First-principles data

monoclinic SrHF$_3$ [P2$_1$/c] by r2SCAN shifted to the HSE06 gap → direct absorption onset at α = 1 μm⁻¹ 9.04 eV, calculated offset of the absorption onset above the band gap 0.12 eV, direct absorption onset at α = 10 μm⁻¹ 10.24 eV, direct absorption coefficient at 589 nm 0.00 per μm, theoretical maximum power conversion efficiency of a 0.5 μm thick solar cell from direct absorption 0.0 %
monoclinic AlZn$_3$ [C2/m] by r2SCAN → n(Zn 3d) per atom summed over filled states 10, occupied Zn 3d band center relative to the Fermi level -7.92 eV, n(Al 3p) per atom summed over filled states 3.1, occupied Al 3p band center relative to the Fermi level -4.40 eV
rhombohedral Zn$_2$AgMg$_4$Sr [R-3m] by r2SCAN → mean Bader charge on strontium atoms 1.28 e, mean Bader charge on magnesium atoms 1.22 e, mean Bader charge on silver atoms -2.29 e, mean Bader charge on zinc atoms -1.94 e
cubic LuK$_2$IO$_6$ [Fm-3m] by r2SCAN → electron effective mass m* 0.43 m_e
TlH2Br3 [C2/c] by r2SCAN+rVV10 shifted to the HSE06 gap → direct absorption onset at α = 1 μm⁻¹ 4.78 eV, calculated offset of the absorption onset above the band gap 0.09 eV, direct absorption onset at α = 10 μm⁻¹ 4.99 eV, direct absorption coefficient at 589 nm 0.00 per μm, theoretical maximum power conversion efficiency of a 0.5 μm thick solar cell from direct absorption 0.0 %
orthorhombic PtCoLiS$_4$ [Imma] by r2SCAN → density of states effective mass for electrons 1.1 m_e, effective conduction band density of states (300 K) 3.1e+19 per cm³, energy difference between the first and second conduction bands 0.00 eV, hole eff. mass 3.0 m_e, DOS effective mass m*$_{DOS}$ (holes) 9.2 m_e, N$_v$ at 300 K 6.9e+20 per cm³
orthorhombic Y$_3$CSb [Cmcm] by r2SCAN → C$_{44}$ 61.1 GPa, C$_{55}$ 60.9 GPa, C$_{66}$ 59.8 GPa
triclinic Fe$_2$MgCsCl$_8$ [P-1] by r2SCAN+U+rVV10 → E_above_hull 79 meV/atom, crystallographic density D$_x$ 2.78 g/cm^3
orthorhombic In$_2$Sc$_3$Y$_3$ [Pmmm] by r2SCAN → n(In 5p) per atom summed over filled states 2.7, occupied In 5p band center relative to the Fermi level -1.78 eV
Ba6PtTi5O18 [P3m1] by r2SCAN → mean Bader charge on barium atoms 1.60 e, mean Bader charge on platinum atoms 1.55 e, mean Bader charge on titanium atoms 2.29 e, mean Bader charge on oxygen atoms -1.26 e
NiAu2AlO6 [C2/c] by HSE06 → largest magnitude of the magnetisation integrated over one Ni-centred atomic sphere 0.90 μ_B
MnTa2S5 [Cmcm] by r2SCAN+rVV10 → distance between the nearest manganese and sulfur atoms 2.27 Å, distance between the nearest tantalum and sulfur atoms 2.44 Å
trigonal AlNbTiC [P-3m1] by r2SCAN → plasma frequency 3.23 eV, v$_F$,rms 4.73 ×10⁵ m/s, λ × ρ$_0$ 23.4 ×10⁻¹⁶ Ω m², lowest free-carrier plasma energy 1.09 eV, Drude plasma energy (maximum over directions) 3.88 eV, resistivity scaling figure of merit ρλ for the best axis 16.4 ×10⁻¹⁶ Ω m²
tetragonal NiZr$_4$Si [I422] by r2SCAN → bare conduction-electron plasma energy E$_p$ 2.90 eV, minimum principal-axis bare plasma energy ħω_p,min 2.72 eV, lowest volume plasmon energy E$_p$ 17.02 eV, localized surface plasmon resonance quality factor −ε$_1$/ε$_2$ at 633 nm 0.39, solar absorptance at zero transmittance 38 %, visible light transmittance of a 10 nm film 27 %
Sr2Ni4SnSb3 [P-4m2] by r2SCAN → mean atomic volume 20.5 Å³ per atom
cubic Ti$_4$Zn$_3$SrO$_{12}$ [Im-3] by r2SCAN → distance between the nearest titanium and oxygen atoms 1.97 Å, distance between the nearest zinc and oxygen atoms 2.03 Å, distance between the nearest strontium and oxygen atoms 2.65 Å
triclinic C$_6$H$_{10}$Cu$_4$I$_4$N$_8$S$_2$ [P-1] by r2SCAN+rVV10 → n(H 1s) per atom summed over filled states 0.6, occupied H 1s band centre relative to the VBM -6.94 eV, n(S 3p) per atom summed over filled states 3.8, occupied S 3p band centre relative to the VBM -4.33 eV, n(I 5p) per atom summed over filled states 5.5, occupied I 5p band centre relative to the VBM -2.81 eV
LiZr3Se6 [P-3m1] by r2SCAN+rVV10 → color coordinate L* 70, CIELAB red-green coordinate a* -6, CIELAB b* 11, chroma C* 12
trigonal RbCrSe$_2$O$_8$ [P-3] by r2SCAN → mean Bader charge on rubidium atoms 0.91 e, mean Bader charge on chromium atoms 1.97 e, mean Bader charge on selenium atoms 2.99 e, mean Bader charge on oxygen atoms -1.11 e
rhombohedral Ce$_3$PbTl$_3$Se$_8$ [R-3m] by r2SCAN+rVV10 → electronic density of states N(E$_F$) with SO coupling 0.79 per eV per atom
US2O9 [No. 2] by r2SCAN → hole eff. mass (44° from a) 4.5 m_e, effective mass of holes at 12° to the b-axis 12 m_e, hole effective mass at 36° from the normal to the ab plane 24 m_e
orthorhombic Sn$_4$Cu$_4$Y$_3$ [Immm] by r2SCAN → mean Bader charge on yttrium atoms 1.63 e, mean Bader charge on copper atoms -0.38 e, mean Bader charge on tin atoms -0.85 e
orthorhombic Sc$_3$AsP$_2$ [Pnma] by r2SCAN → bare conduction-electron plasma energy E$_p$ 2.57 eV, minimum principal-axis bare plasma energy ħω_p,min 2.52 eV, lowest volume plasmon energy E$_p$ 0.64 eV, extent of the optically clear region above the plasmon energy 0.00 eV, solar absorptance at zero transmittance 58 %, visible light transmittance of a 10 nm film 32 %
tetragonal GaTiSb [P4/nmm] by r2SCAN → modulus of the gallium nuclear quadrupole coupling e²Qq/h 4.44 MHz, highest nuclear quadrupole resonance frequency of gallium 2.22 MHz, electric field gradient V$_{zz}$ at Sb 16.8 ×10²¹ V/m², EFG asymmetry parameter η at the Sb site 0.00, modulus of the antimony nuclear quadrupole coupling e²Qq/h 220 MHz, highest nuclear quadrupole resonance frequency of antimony 66.1 MHz